Calculated properties

[r2SCAN] Mg3HgTe4 (I-42m) (remark: the crystal is unstable): energy of decomposition with loss of solid magnesium = 2.05 eV per Mg atom
[r2SCAN] rhombohedral Mg4Rh3Ag (No. 166) (remark: the crystal is unstable): energy of decomposition with loss of solid magnesium = 0.66 eV per Mg atom